First-principles data

Compound & Space group & Case & Theory & Result \\
\hline
Hf₂Zr₂CN₃ & P-3m1 & - & WC & DOS near E_F (about ±0.2 eV) 0.264 states/eV per atom \\
CoBiTe & Pmn2₁ & - & DFT-PBEsol & DOS near E_F (about ±0.2 eV) 0.455 states/eV per atom; Voigt–Reuss–Hill shear modulus 56.80 GPa; polycrystalline Young's modulus (Hill) 143.0 GPa; Poisson's ratio (Hill) 0.259; polycrystalline longitudinal elastic wave velocity v_l 4.146 km/s; polycrystalline transverse sound velocity 2.366 km/s \\
SrCaZnGa & F-43m & on the lattice of SrCaMgGa & DFT-HSE06 & DOS near E_F (about ±0.2 eV) 0.561 states/eV per atom \\
MnCoIrSn & Pmmm & - & DFT-PBEsol & DOS near E_F (about ±0.2 eV) 0.702 states/eV per atom; average Fermi velocity 2.223 10⁵ m/s; spin polarisation near the Fermi level 3.75 %; maximum local spin moment 3.432 Bohr magnetons \\